First-principles data

Au3Zn5Cu3 in No. 8; HSE06; theoretical E_gap 0.00 eV
TaNbMoMn(110) surface in No. 99, 11.0 Å film; HSE06; theoretical E_gap 0.00 eV